LaBi3Se6 (#11) was studied in r2SCAN+rVV10, where its mass per unit volume equals 7.38 g cm⁻³, its E_hull (compound itself excluded from the hull) equals 29 meV/atom and its cohesive energy of the solid equals 3.70 eV atom⁻¹.

Within r²SCAN, Ti3MoIr2 (#65) is found to have a mass per unit volume of 11.54 g cm⁻³, an E_hull (compound itself excluded from the hull) of -9 meV/atom, a cohesive energy of the solid of 6.47 eV atom⁻¹ and a density of states at the Fermi energy of 0.37 per eV per atom.

La5Ge2C2 (Pbam) was studied in r2SCAN+rVV10, where its mass per unit volume equals 6.30 g cm⁻³, its E_hull (compound itself excluded from the hull) equals -26 meV/atom, its cohesive energy of the solid equals 5.63 eV atom⁻¹ and its density of states at the Fermi energy equals 0.17 per eV per atom.

Within r2SCAN+rVV10, AuCu3-type UGe3 is found to have a mass per unit volume of 10.14 g cm⁻³, an E_hull (compound itself excluded from the hull) of -40 meV/atom, a cohesive energy of the solid of 4.88 eV atom⁻¹ and a density of states at the Fermi energy of 0.73 per eV per atom. When it is measured, the density is 10.245 g/cm³ (Cu3Au type, X-ray).

CaIn2As2 (P63/mmc) was studied in r²SCAN, where its mass per unit volume equals 5.19 g cm⁻³, its E_hull (compound itself excluded from the hull) equals -55 meV/atom and its cohesive energy of the solid equals 3.30 eV atom⁻¹.

Within r2SCAN+rVV10, MgSeO4 (#63) is found to have a mass per unit volume of 3.90 g cm⁻³, an E_hull (compound itself excluded from the hull) of -80 meV/atom and a cohesive energy of the solid of 4.27 eV atom⁻¹.

Sr3In2UO9 (#14) was studied in r²SCAN, where its mass per unit volume equals 6.71 g cm⁻³, its E_hull (compound itself excluded from the hull) equals 18 meV/atom and its cohesive energy of the solid equals 5.59 eV atom⁻¹.

Within r²SCAN, Pm6CuS5 (#12) is found to have a mass per unit volume of 6.45 g cm⁻³, an E_hull (compound itself excluded from the hull) of -10 meV/atom and a density of states at the Fermi energy of 0.38 per eV per atom.

La5As4Te (#71) was studied in r2SCAN+rVV10, where its mass per unit volume equals 6.16 g cm⁻³, its E_hull (compound itself excluded from the hull) equals 10 meV/atom, its cohesive energy of the solid equals 5.45 eV atom⁻¹ and its density of states at the Fermi energy equals 0.23 per eV per atom.

MgCd3(CO3)4 (#148) was studied in r²SCAN, where its mass per unit volume equals 4.59 g cm⁻³, its E_hull (compound itself excluded from the hull) equals 2 meV/atom and its cohesive energy of the solid equals 5.16 eV atom⁻¹.

Fe15O16 (#1) was studied in HSE, where its mass per unit volume equals 5.65 g cm⁻³ and its E_hull (compound itself excluded from the hull) equals 34 meV/atom.

Ba3Ga2O6 (#139) was studied in r²SCAN, where its mass per unit volume equals 6.33 g cm⁻³, its E_hull (compound itself excluded from the hull) equals 80 meV/atom and its cohesive energy of the solid equals 5.16 eV atom⁻¹.

ZrTi3N4 (#65) was studied in r²SCAN, where its mass per unit volume equals 5.94 g cm⁻³, its E_hull (compound itself excluded from the hull) equals 53 meV/atom, its cohesive energy of the solid equals 6.75 eV atom⁻¹ and its density of states at the Fermi energy equals 0.42 per eV per atom.

Within r2SCAN+rVV10, MnRhAl2 (#123) is found to have a mass per unit volume of 6.62 g cm⁻³, an E_hull (compound itself excluded from the hull) of 35 meV/atom, a cohesive energy of the solid of 4.90 eV atom⁻¹ and a density of states at the Fermi energy of 0.32 per eV per atom.

Within r²SCAN, Li3Pt3As2 (#199) is found to have a mass per unit volume of 6.70 g cm⁻³, an E_hull (compound itself excluded from the hull) of 219 meV/atom, a cohesive energy of the solid of 3.91 eV atom⁻¹ and a density of states at the Fermi energy of 0.22 per eV per atom.

Within r²SCAN, long-period superstructure ε-Cu3Sn is found to have a mass per unit volume of 9.15 g cm⁻³, an E_hull (compound itself excluded from the hull) of 31 meV/atom, a cohesive energy of the solid of 3.71 eV atom⁻¹ and a density of states at the Fermi energy of 0.26 per eV per atom. As measured, Cu3Sn (orthorhombic Cu3Ti type, Pmmn) has a density of 8.9 g/cm³.

RuB26N27 (#8) was studied in r2SCAN+rVV10, where its mass per unit volume equals 2.64 g cm⁻³, its E_hull (compound itself excluded from the hull) equals 77 meV/atom and its cohesive energy of the solid equals 6.84 eV atom⁻¹.

Within vdW-DF3-opt2, ErAsSe (Pnma) is found to have a mass per unit volume of 8.29 g cm⁻³, an E_hull (compound itself excluded from the hull) of -79 meV/atom and a density of states at the Fermi energy of 0.03 per eV per atom.

Within r²SCAN, Ga3AlN4 (#8) is found to have a mass per unit volume of 5.45 g cm⁻³, an E_hull (compound itself excluded from the hull) of 4 meV/atom and a cohesive energy of the solid of 4.80 eV atom⁻¹.

Within r²SCAN, Cu2TiS4 (#74) is found to have a mass per unit volume of 4.05 g cm⁻³, an E_hull (compound itself excluded from the hull) of 46 meV/atom, a cohesive energy of the solid of 4.23 eV atom⁻¹ and a density of states at the Fermi energy of 0.18 per eV per atom.

Zn4MnS5 (#156) was studied in r2SCAN+rVV10, where its mass per unit volume equals 4.02 g cm⁻³, its E_hull (compound itself excluded from the hull) equals 10 meV/atom and its cohesive energy of the solid equals 3.55 eV atom⁻¹.

Within r²SCAN, ScFe4Al8 (I4/mmm) is found to have a mass per unit volume of 4.36 g cm⁻³, an E_hull (compound itself excluded from the hull) of -32 meV/atom, a cohesive energy of the solid of 4.33 eV atom⁻¹ and a density of states at the Fermi energy of 0.45 per eV per atom.

Within r2SCAN+rVV10, BaSn3O4 (#190) is found to have a mass per unit volume of 6.10 g cm⁻³, an E_hull (compound itself excluded from the hull) of 48 meV/atom and a cohesive energy of the solid of 4.92 eV atom⁻¹.

LiCN (Pnma) was studied in r²SCAN, where its mass per unit volume equals 1.04 g cm⁻³, its E_hull (compound itself excluded from the hull) equals 308 meV/atom and its cohesive energy of the solid equals 4.99 eV atom⁻¹. When it is measured, the density is 1.075 g/cm³ (298 K).

Cu2Ta4O11 (#15) was studied in r²SCAN, where its mass per unit volume equals 8.18 g cm⁻³, its E_hull (compound itself excluded from the hull) equals 34 meV/atom and its cohesive energy of the solid equals 6.77 eV atom⁻¹.

Within r²SCAN, YNb2O6 (#12) is found to have a mass per unit volume of 5.03 g cm⁻³, an E_hull (compound itself excluded from the hull) of 98 meV/atom, a cohesive energy of the solid of 6.92 eV atom⁻¹ and a density of states at the Fermi energy of 0.17 per eV per atom.

Within r2SCAN+U, Li3UO4 (#139) is found to have a mass per unit volume of 6.41 g cm⁻³ and an E_hull (compound itself excluded from the hull) of -35 meV/atom.

Within r2SCAN+rVV10, Sm2Se2S (Pnma) is found to have a mass per unit volume of 6.58 g cm⁻³ and an E_hull (compound itself excluded from the hull) of 28 meV/atom.

Y15ScAu16 (Fm-3m) was studied in r²SCAN, where its mass per unit volume equals 10.29 g cm⁻³, its E_hull (compound itself excluded from the hull) equals 42 meV/atom, its cohesive energy of the solid equals 4.68 eV atom⁻¹ and its density of states at the Fermi energy equals 0.49 per eV per atom.

YHgIn (#189) was studied in r²SCAN, where its mass per unit volume equals 9.10 g cm⁻³, its E_hull (compound itself excluded from the hull) equals 55 meV/atom, its cohesive energy of the solid equals 2.89 eV atom⁻¹ and its density of states at the Fermi energy equals 0.39 per eV per atom.

Ge8Se7S (#2) was studied in r2SCAN+rVV10, where its mass per unit volume equals 5.18 g cm⁻³, its E_hull (compound itself excluded from the hull) equals 30 meV/atom and its cohesive energy of the solid equals 3.62 eV atom⁻¹.

Within r²SCAN, Ag(SO2)(AsF6) (#14) is found to have a mass per unit volume of 3.78 g cm⁻³, an E_hull (compound itself excluded from the hull) of 11 meV/atom and a cohesive energy of the solid of 3.59 eV atom⁻¹.